Simulation summary

[VASP (PBEsol with hybrid band edges)] Si, doped with 10^20.25 cm⁻³ Ga and 10^20.6 cm⁻³ C, grown at 900 °C with 10^0 bar of hydrogen, annealed at 725 °C: log10 of the holes per cm³ = 20.25, acceptor level = 0.0431 eV, supersaturation = 1.45 eV
[VASP (PBEsol with hybrid band edges)] Na-doped SnS (10^19.05 cm⁻³) grown at 350 °C with an anion share of 1: log10 of the holes per cm³ = 19.07, acceptor level = 0.00140 eV, supersaturation = -0.224 eV
[our DFT code (r2SCAN)] 700 °C-grown GaSb + 45% GaAs alloy (anion share 0.55, Zn dopant at 10^19.89 atoms/cm³): log10 of the holes per cm³ = 19.89, log10 of the compensating charge per cm³ = 13.33, log10 of the solubility per cm³ = 20.68, supersaturation = -0.463 eV
[VASP (PBEsol with hybrid band edges)] crystal of WS2 with tantalum doping of 10^19.7 per cm³, thermally annealed at 650 °C following 675 °C growth at anion share 0.6 under hydrogen at 10^−0.5 bar (remark: hydrogen from H2 or its compound with the anion, whichever gives it the lower chemical potential): log10 of the holes per cm³ = 18.38, acceptor level = 0.203 eV, supersaturation = -0.366 eV
[VASP (PBEsol with hybrid band edges)] CuGaO2, doped with 10^20.6 cm⁻³ Mg, grown at 400 °C with anion share 0.5 and copper share 1: log10 of the holes per cm³ = 18.77, log10 of the compensating charge per cm³ = 16.83
[VASP (PBEsol with hybrid band edges)] AlSb, doped with 10^19 cm⁻³ Ge, grown at 900 °C with anion share 0: log10 of the holes per cm³ = 18.96, log10 of the solubility per cm³ = 20.16, supersaturation = -0.356 eV
[VASP (PBEsol with hybrid band edges)] 4H-SiC, doped with 10^18.4 cm⁻³ Al, grown at 1700 °C with anion share 1: log10 of the holes per cm³ = 16.17, acceptor level = 0.354 eV, log10 of the compensating charge per cm³ = 14.01, supersaturation = -0.869 eV
[HSE (25% exact exchange in Si, 33% in Ge) defect energies with mass action] 10^20.29 cm⁻³ Ga-doped Ge after growth at 850 °C in 10^−1.5 bar of hydrogen followed by an anneal at 650 °C: log10 of the holes per cm³ = 20.29, log10 of the solubility per cm³ = 20.68
[our DFT code (r2SCAN)] Cd-doped GaSe (10^18 cm⁻³) grown at 900 °C with an anion share of 1: log10 of the holes per cm³ = 17.47, log10 of the compensating charge per cm³ = 14.33, log10 of the solubility per cm³ = 18.03, supersaturation = -0.0110 eV
[our DFT code (r2SCAN)] 600 °C-grown GaAs + 40% GaP alloy (anion share 0.4, Be dopant at 10^19.9 atoms/cm³): log10 of the holes per cm³ = 19.90, log10 of the compensating charge per cm³ = 15.53, log10 of the solubility per cm³ = 19.92, supersaturation = -0.00816 eV
[VASP (PBEsol with hybrid band edges)] O-doped CuI (10^16 cm⁻³) grown at 350 °C with an anion share of 0.69: log10 of the holes per cm³ = 19.05, acceptor level = 0.391 eV, log10 of the compensating charge per cm³ = 18.18, log10 of the solubility per cm³ = 19.49, supersaturation = -0.551 eV
[our DFT code (r2SCAN)] crystal of MoS2 with tantalum doping of 10^16.1 per cm³, thermally annealed at 600 °C following 600 °C growth at anion share 0 under hydrogen at 10^−4 bar (remark: hydrogen from H2 or its compound with the anion, whichever gives it the lower chemical potential): log10 of the holes per cm³ = 16.07, log10 of the solubility per cm³ = 20.51, supersaturation = -1.33 eV